* MoNa3O4 (I-42m, tetragonal): hybrid DFT (HSE06) magnetic moment 0.12 μB/atom
* MnSiAl2 (I4/mmm, tetragonal): hybrid DFT (HSE06) magnetic moment 0.88 μB/atom
* ZnRhCa2O6 (C2/m, monoclinic), 5 GPa: LAK magnetic moment 0.30 μB/atom
* CoNi2In4 (R-3m): DFT (r2SCAN) magnetic moment 0.30 μB/atom
* Al4Pt3Ni3Co2 (Pm, monoclinic), 5 GPa: DFT (PBEsol) magnetic moment 0.14 μB/atom
* Ni2RuWGe2 (P4mm, tetragonal): DFT (r2SCAN) magnetic moment 0.26 μB/atom
* Cu3WTi4 (P4/mmm, tetragonal), -4.5% isotropic strain within the (100) plane: WC magnetic moment 0.20 μB/atom
* elpasolite CrKCs2F6: MS-B86bl magnetic moment 0.30 μB/atom